DFT results

formula & case & theory & remark & result \\
\hline
amorphous SiO$_{2}$ with 4.1 OH/nm² & reaction O-H* + RuO4 → O-RuO3(OH)* at a full inhibitor layer of 1,3-dimethylimidazol-2-ylidene (bound by IMe + H* → C5H9N2*; 0.7 per nm²), simulation cell cross-section 1.45 nm² & HSE06-D3(BJ)//r²SCAN+rVV10 & not checked against measurements; one patch of a glass that a learned potential made; the slab has a lower form & transition-state energy relative to the separated reactants 0.88 eV; activation barrier relative to the adsorbed state 1.50 eV; increase in TS energy caused by the inhibitor, relative to the uninhibited surface, each at its best site 0.08 eV \\
hydroxylated monoclinic ZrO2(-111), with 4.5 bridging OH per nm² & reaction O-[C3H9Si]* + Zr(NMe2)4 → O-Zr(NMe2)3* + [C3H9Si]NMe2 (Zr(NMe2)4 = tetrakis(dimethylamido)zirconium) at a full inhibitor layer of (dimethylamino)trimethylsilane (bound by SiMe3(NMe2) + H* → SiC3H9* + C2H7N; 3.0 per nm²), 1.33 nm² cell & r²SCAN+rVV10 & not checked against measurements; a higher saddle may lie on the way; from a constrained structure, not a true saddle & transition-state energy relative to the separated reactants 2.81 eV; activation barrier relative to the adsorbed state 3.52 eV \\
a-Si$_{3}$N$_{4}$ with 4.3 NH$_{2}$/nm² and 4.3 NH/nm² & reaction N-H* + Hf(NMe2)4 → N-Hf(NMe2)3* + HNMe2 (Hf(NMe2)4 = tetrakis(dimethylamido)hafnium), simulation cell cross-section 1.16 nm² & ωB97M-V//r²SCAN+rVV10 & r2SCAN+rVV10 missed its lab check on barriers; crowded by its periodic images; its edge-sharing tetrahedra may be unusually reactive; one patch of a glass that a learned potential made; the slab has a lower form & transition-state energy relative to the separated reactants -0.99 eV \\
clean W(110) surface & reaction Hf(NO3)4 → HfN4O12* (with its ring open) at a full inhibitor layer of aniline (bound by aniline → C6H6N* + ½ H2; 2.0 per nm²), simulation cell cross-section 1.48 nm² & r²SCAN+rVV10 & not checked against measurements; from a constrained structure, not a true saddle & transition-state energy relative to the separated reactants -3.95 eV \\